Task: estimate the HSEsol result for V4TeSe (Imma).
Answer: density of states within about 0.4 eV of the Fermi level 0.573 states/eV per atom

Q: What does PBEsol give for Mg2Ni (C2/m)?
A: The density of states within about 0.4 eV of the Fermi level is 0.495 states/eV per atom and the highest zone-centre vibration of the computed cell is 307.1 cm⁻¹.